Calculated properties

r²SCAN+rVV10 predicts that O$_2$ on β-Si$_3$N$_4$(0001) (6.0 Cl/nm², 6.0 NH/nm²) (0.67 intact molecules per nm²) (remark: not checked against measurements) has an adsorption energy (negative if bound) of -0.10 eV.

optB88-vdW//rev-vdW-DF2 gives CO$_2$ adsorbed on the (100) facet of NiAl with Al as the terminating layer (remark: the same calculation in rev-vdW-DF2 missed its lab check) an adsorption energy (negative if bound) of -2.22 eV and a formation energy (against H2O(g), CH4(g) and H2(g)) of -0.35 eV.

RPBE-D3//r²SCAN+rVV10 predicts that NO on the chlorinated ($\bar{1}$11) surface of monoclinic HfO$_2$, carrying 2.3 terminal and 6.9 bridging Cl per nm² (0.76 intact molecules per nm²) (remark: not checked against measurements) has an adsorption energy (negative if bound) of -0.16 eV.

RPBE//rev-vdW-DF2 gives N2 adsorbed on Al/Ru-terminated RuAl(110) (remark: the same calculation in rev-vdW-DF2 missed its lab check) an adsorption energy (negative if bound) of -0.52 eV and a formation energy (against NH3(g) and H2(g)) of 1.09 eV.

HSE06-D3//r²SCAN+rVV10 gives trisilylamine adsorbed on bare hexagonal La2O3(0001) (0.83 intact molecules per nm²) (remark: not checked against measurements) an adsorption energy (negative if bound) of -2.01 eV.

RPBE-D3//r²SCAN+rVV10 predicts that hexafluoroacetylacetone (enol) adsorbed on a free monolayer of WSe2 (0.66 intact molecules per nm²) (remark: not checked against measurements) has an adsorption energy (negative if bound) of -0.49 eV.

optB88-vdW//rev-vdW-DF2 gives Rh(EtCp)(cod) adsorbed on Rh(111) precovered with 5.7 NH per nm² (1.57 nm² cell, cod: 1,5-cyclooctadiene) (remark: the same calculation in rev-vdW-DF2 missed its lab check on clean surfaces) an adsorption energy (negative if bound) of -1.24 eV.

rev-vdW-DF2 predicts that RuCp2 adsorbed on bare tetragonal W2N(001), of the β-Mo2N type (0.68 intact molecules per nm²) (remark: the same calculation in r2SCAN+rVV10 missed its lab check; partly dissociated, with a bond stretched by over 18%; the surface is metastable, as it has a lower form) has an adsorption energy (negative if bound) of -3.57 eV.

HSE06-D3//r²SCAN+rVV10 gives BuSH adsorbed on bare monoclinic ZrO2(-111) (coverage 0.75 per nm², intact) (remark: not checked against measurements; at best metastable, as a reacted form is lower in r2SCAN+rVV10) an adsorption energy (negative if bound) of -1.40 eV.

rev-vdW-DF2 gives SiHCl$_3$ adsorbed on Si-terminated PtSi(011) (axes b < a < c) precovered with 6.3 Cl per nm² (1.58 nm² surface supercell) (remark: this method missed its lab check on clean surfaces) an adsorption energy (negative if bound) of -0.31 eV and a change in adsorption energy from the clean surface (positive if weaker) of 0.06 eV.

RPBE-D3//r²SCAN+rVV10 predicts that CH$_4$ on Ge(111) terminated by one Cl atom per surface Ge atom (0.80 intact molecules per nm²) (remark: not checked against measurements) has an adsorption energy (negative if bound) of -0.11 eV.

HSE06-D3//r²SCAN+rVV10 gives ZnEt2 adsorbed on fluorinated α-Al2O3(0001), with 5.1 terminal F and 5.1 bridging F per nm² (0.73 intact molecules per nm²) (remark: not checked against measurements; at best metastable, as a reacted form is lower in r2SCAN+rVV10; a bond of the surface opens) an adsorption energy (negative if bound) of -0.78 eV.